{"formula": "zinc-blende silicon carbide", "case": "Mo at an interstitial site (Mo_i), in the lowest form on its migration path", "xc": "HSE", "remark": "not checked against measurements", "lowest of the three principal elastic dipole components, charge +1, Fermi level pinned to the VBM (positive = lattice dilation) [eV]": 22.0, "P2 (principal elastic dipole components ordered P1 ≤ P2 ≤ P3, positive = expansive), q = +1, EF = E_VBM [eV]": 23.6, "largest eigenvalue of the defect force-dipole tensor at charge +1, with the Fermi level at the valence band edge (positive when the defect expands the lattice) [eV]": 30.8}